Simulation summary

With MACE-MPA-0 (machine-learned potential), we obtain for RuHfSr2O6 (C2/m) a formation energy of -2.73 eV/atom.